Calculated properties

| Compound | Space group | System | Functional | Remark | Result |
|---|---|---|---|---|---|
| Co3 Fe1 Pd2 | P3m1 | (11-20) facet, 6.5 Å thick film | HSEsol | - | magnetic moment per atom 1.67 μB/atom |
| Hg1 Rb1 Sb1 Se3 | P2_1/c | (0 0 1) facet, 12.6 Å thick film | HISS | - | ionization energy 4.87 eV |
| Ge5 Si3 | Cm | - | Tersoff (force field) | - | ΔE_mix vs. P63/mmc Si and P63/mmc Ge 8.275 meV per atom |
| Al3 Pt1 Ti2 | Cmmm | (0 1 0) facet, 12.0 Å thick film | r2SCAN+SOC | - | D(E) averaged from about 0.2 eV below to about 0.2 eV above EF 0.736 states/eV per atom |
| Cu4 In1 Sb1 | F-43m | - | TASK | - | theoretical band gap 0.00 eV |
| Pt2 Rh5 | I4/mmm | (0 0 1) facet, 13.4 Å thick film | HSE06 | doubtful: it includes the strain energy of another functional's geometry | surface formation energy 1.80 J/m2 |
| aluminum nitride (AlN) | P4_2/mnm | In_Al, 1 out of 32 | BEEF-vdW | - | substitution energy E_sub 3.72 eV |
| MgLaGa2Al | I-4m2 | - | PBEsol | - | volume 20.9 Å³/atom |